First-principles data

## pristine am-Al₂O₃ surface, surface O atom (bonded to H and 2 Al; donating an H bond to O; level with the adsorbate-free surface's top heavy atom) beside reacted acetic acid (split into C2H3O2 (on Al) and H (on O)), coverage 0.90 per nm²
HSE06 ΔSCF on r²SCAN+rVV10 geometries results
remark: one small patch, and a learned potential made the glass; other products may be lower
core-level O 1s binding energy (from the vacuum level of the adsorbate-free surface, calibrated to one measured line): 537.82 eV
core-level O 1s binding-energy shift (relative to the substrate's own line): 0.99 eV

## amorphous SiO₂ bearing 4.1 fluorine atoms per square nanometer, surface O atom (bonded to 2 Si, and to Mo of the adsorbate; 2.0 Å below the adsorbate-free surface's top heavy atom) beside reacted Mo(NMe2)4 (inserted into a surface Si-O bond), coverage 0.69 per nm²
HSE06 ΔSCF on r²SCAN+rVV10 geometries results
remark: its lab check passed, but had no case like this; one small patch, and a learned potential made the glass; the surface is metastable, as it has a lower form; other products may be lower
core-level O 1s binding energy (from the vacuum level of the adsorbate-free surface, calibrated to one measured line): 538.66 eV
core-level O 1s binding-energy shift (relative to the substrate's own line): -0.15 eV